First-principles data

r²SCAN+rVV10 gives amorphous Si50B45K5 oxide (remark: a learned potential made the glass; the cells have voids) a harmonic heat capacity (500 K) of 1.05 J/(g K) and a harmonic heat capacity (600 K) of 1.13 J/(g K).

DFT (r2SCAN) gives amorphous Cu31Zr27Zn26Si16 (remark: a learned potential made the glass; some cells are partly ordered) a harmonic heat capacity (500 K) of 0.369 J/(g K) and a harmonic heat capacity (600 K) of 0.372 J/(g K).

r²SCAN+rVV10 predicts that amorphous La50Zr50 oxynitride with 30% N (remark: a learned potential made the glass) has a harmonic heat capacity (100 K) of 0.169 J/(g K), a harmonic heat capacity (150 K) of 0.246 J/(g K), a harmonic heat capacity (200 K) of 0.302 J/(g K), a harmonic heat capacity (250 K) of 0.340 J/(g K), a harmonic heat capacity (300 K) of 0.367 J/(g K) and a harmonic heat capacity (400 K) of 0.399 J/(g K).

r²SCAN+rVV10 gives melt-quenched amorphous Sn₀.₆₅Zn₀.₂₅Ga₀.₁O₁.₇ (remark: a learned potential made the glass) a harmonic heat capacity (500 K) of 0.472 J/(g K) and a harmonic heat capacity (600 K) of 0.487 J/(g K).

DFT (r2SCAN) predicts that a-Ni₀.₅₄Ta₀.₄P₀.₀₆ (remark: a learned potential made the glass; some cells are partly ordered) has a harmonic heat capacity (500 K) of 0.230 J/(g K) and a harmonic heat capacity (600 K) of 0.231 J/(g K).

r²SCAN+rVV10 gives melt-quenched amorphous Ge₀.₂₉Sn₀.₂₇In₀.₂₃Zn₀.₂₁O₁.₆₈ (remark: a learned potential made the glass) a harmonic heat capacity (500 K) of 0.494 J/(g K) and a harmonic heat capacity (600 K) of 0.511 J/(g K).

r²SCAN+rVV10 predicts that melt-quenched amorphous tin gallium indium oxide (Ga/(Sn+Ga+In) = 0.34, In/(Sn+Ga+In) = 0.2) (remark: a learned potential made the glass) has a harmonic heat capacity (100 K) of 0.167 J/(g K), a harmonic heat capacity (150 K) of 0.250 J/(g K), a harmonic heat capacity (200 K) of 0.314 J/(g K), a harmonic heat capacity (250 K) of 0.363 J/(g K), a harmonic heat capacity (300 K) of 0.399 J/(g K) and a harmonic heat capacity (400 K) of 0.445 J/(g K).

DFT (r2SCAN) gives melt-quenched amorphous Ta₀.₆₅N₀.₃₅ (remark: a learned potential made the glass; some cells are partly ordered) a harmonic heat capacity (100 K) of 0.101 J/(g K), a harmonic heat capacity (150 K) of 0.129 J/(g K), a harmonic heat capacity (200 K) of 0.148 J/(g K), a harmonic heat capacity (250 K) of 0.161 J/(g K), a harmonic heat capacity (300 K) of 0.171 J/(g K) and a harmonic heat capacity (400 K) of 0.183 J/(g K).

r²SCAN+rVV10 predicts that melt-quenched amorphous Se₀.₈Si₀.₁₅Ge₀.₀₅ (remark: a learned potential made the glass) has a harmonic heat capacity (500 K) of 0.340 J/(g K) and a harmonic heat capacity (600 K) of 0.344 J/(g K).

r²SCAN+rVV10 gives melt-quenched amorphous Ta₀.₇₁Y₀.₂₉O₂.₂₁ (remark: a learned potential made the glass) a harmonic heat capacity (500 K) of 0.374 J/(g K) and a harmonic heat capacity (600 K) of 0.387 J/(g K).

r²SCAN+rVV10 gives amorphous As30Ge11Te59 (remark: a learned potential made the glass) a harmonic heat capacity (500 K) of 0.233 J/(g K) and a harmonic heat capacity (600 K) of 0.234 J/(g K).

r²SCAN+rVV10 gives melt-quenched amorphous silicon-tellurium (25 at.% Si and 75 at.% Te) (remark: a learned potential made the glass) a harmonic heat capacity (500 K) of 0.237 J/(g K) and a harmonic heat capacity (600 K) of 0.239 J/(g K).

DFT (r2SCAN) predicts that a-Ni₀.₅₂Hf₀.₃₅Al₀.₁₃ (remark: a learned potential made the glass; some cells are partly ordered) has a harmonic heat capacity (100 K) of 0.164 J/(g K), a harmonic heat capacity (150 K) of 0.205 J/(g K), a harmonic heat capacity (200 K) of 0.225 J/(g K), a harmonic heat capacity (250 K) of 0.236 J/(g K), a harmonic heat capacity (300 K) of 0.243 J/(g K) and a harmonic heat capacity (400 K) of 0.250 J/(g K).

DFT (r2SCAN) predicts that a-Mo₀.₅₄B₀.₃Ti₀.₁W₀.₀₆ (remark: a learned potential made the glass) has a harmonic heat capacity (100 K) of 0.154 J/(g K), a harmonic heat capacity (150 K) of 0.212 J/(g K), a harmonic heat capacity (200 K) of 0.250 J/(g K), a harmonic heat capacity (250 K) of 0.276 J/(g K), a harmonic heat capacity (300 K) of 0.293 J/(g K) and a harmonic heat capacity (400 K) of 0.315 J/(g K).

r²SCAN+rVV10 gives melt-quenched amorphous Sn₀.₅₇Si₀.₂₉W₀.₁₄O₂.₁₄ (remark: a learned potential made the glass) a harmonic heat capacity (100 K) of 0.171 J/(g K), a harmonic heat capacity (150 K) of 0.251 J/(g K), a harmonic heat capacity (200 K) of 0.315 J/(g K), a harmonic heat capacity (250 K) of 0.365 J/(g K), a harmonic heat capacity (300 K) of 0.404 J/(g K) and a harmonic heat capacity (400 K) of 0.458 J/(g K).

r²SCAN+rVV10 gives melt-quenched amorphous Se₀.₅₈Si₀.₂₃As₀.₁₁Te₀.₀₈ (remark: a learned potential made the glass) a harmonic heat capacity (100 K) of 0.215 J/(g K), a harmonic heat capacity (150 K) of 0.262 J/(g K), a harmonic heat capacity (200 K) of 0.291 J/(g K), a harmonic heat capacity (250 K) of 0.309 J/(g K), a harmonic heat capacity (300 K) of 0.320 J/(g K) and a harmonic heat capacity (400 K) of 0.333 J/(g K).

r²SCAN+rVV10 predicts that amorphous Ga22Ge15Se63 (remark: a learned potential made the glass) has a harmonic heat capacity (500 K) of 0.321 J/(g K) and a harmonic heat capacity (600 K) of 0.323 J/(g K).

r²SCAN+rVV10 predicts that melt-quenched amorphous Zn₀.₄₆In₀.₂₆Si₀.₁₅Mg₀.₁₃O₁.₂₈ (remark: a learned potential made the glass) has a harmonic heat capacity (100 K) of 0.217 J/(g K), a harmonic heat capacity (150 K) of 0.316 J/(g K), a harmonic heat capacity (200 K) of 0.391 J/(g K), a harmonic heat capacity (250 K) of 0.447 J/(g K), a harmonic heat capacity (300 K) of 0.489 J/(g K) and a harmonic heat capacity (400 K) of 0.543 J/(g K).

r²SCAN+rVV10 predicts that amorphous Ta52Ge48 oxide (remark: a learned potential made the glass) has a harmonic heat capacity (500 K) of 0.427 J/(g K) and a harmonic heat capacity (600 K) of 0.444 J/(g K).

r²SCAN+rVV10 gives amorphous Al39Sn32Zn29 oxide (remark: a learned potential made the glass) a harmonic heat capacity (500 K) of 0.598 J/(g K) and a harmonic heat capacity (600 K) of 0.622 J/(g K).

r²SCAN+rVV10 predicts that amorphous Hf55Sc25Al20 oxynitride with 50% N (remark: a learned potential made the glass) has a harmonic heat capacity (500 K) of 0.391 J/(g K) and a harmonic heat capacity (600 K) of 0.406 J/(g K).

r²SCAN+rVV10 predicts that melt-quenched amorphous Se₀.₆₁Sb₀.₃₉ (remark: a learned potential made the glass) has a harmonic heat capacity (100 K) of 0.201 J/(g K), a harmonic heat capacity (150 K) of 0.230 J/(g K), a harmonic heat capacity (200 K) of 0.242 J/(g K), a harmonic heat capacity (250 K) of 0.248 J/(g K), a harmonic heat capacity (300 K) of 0.252 J/(g K) and a harmonic heat capacity (400 K) of 0.256 J/(g K).

r²SCAN+rVV10 gives melt-quenched amorphous Al₀.₈₁Si₀.₁₉Ox (remark: a learned potential made the glass) a harmonic heat capacity (100 K) of 0.226 J/(g K), a harmonic heat capacity (150 K) of 0.396 J/(g K), a harmonic heat capacity (200 K) of 0.546 J/(g K), a harmonic heat capacity (250 K) of 0.672 J/(g K), a harmonic heat capacity (300 K) of 0.773 J/(g K) and a harmonic heat capacity (400 K) of 0.916 J/(g K).

r²SCAN+rVV10 predicts that melt-quenched amorphous zinc tin indium oxide (Sn/(Zn+Sn+In) = 0.18, In/(Zn+Sn+In) = 0.12) (remark: a learned potential made the glass) has a harmonic heat capacity (500 K) of 0.506 J/(g K) and a harmonic heat capacity (600 K) of 0.519 J/(g K).